- AuGa3Pt2 [C2, monoclinic]: DFT-PBEsol average distance d_avg from Au to the 8 nearest atoms 2.667 Å, average distance d_avg from Pt to the 8 nearest atoms 2.638 Å